DFT results

HgZrS2 in No. 166 by PET-OMAD-S (machine-learned potential) → frequency of the lowest Γ-point optical mode (negative values denote imaginary frequencies) 19.57 1/cm
Ni2CoMo in No. 123 by DFT (PBEsol) → cell volume per atom 11.4 Å^3/atom
GaIn4As5 in No. 82 by DFT (r2SCAN) (remark: doubtful: the gap is so narrow that the bands may be inverted) → electron band mass 0.01 m_e
Al5Cu3Pt2 in No. 123, uniaxial [110] strain of +2.4% by DFT (r2SCAN) → strain averaged over the two transverse directions -0.751 %
BaCr2O5 in Pmmn, +3% uniaxial strain along [001] by hybrid DFT (HSE06) → calculated minimum vertical band gap 2.831 eV, energy relative to the unstrained structure 2.051 meV per atom, tension-positive uniaxial stress 1.578 GPa
BaSr3Pb4Bi4S2 in Amm2 by DFT (r2SCAN) → ρ_calc 6.788 g cm⁻³, mean nearest-neighbor separation 3.000 Å, length of lattice vector a 7.749 Å, b-axis length 7.746 Å, lattice constant c 17.35 Å, average of the 2 shortest interatomic distances from the Pb site 2.741 Å
MoAsF6 in No. 148 by DFT (r2SCAN) → reflectance (589 nm) 9.700 %, real refractive index (589 nm) 1.905, extinction coefficient k at 589 nm 0.000, real refractive index (193 nm) 1.750, extinction coefficient k at 193 nm 0.656
ZnPd2Mg in No. 225 by DFT (r2SCAN) → calculated energy gap 0.00 eV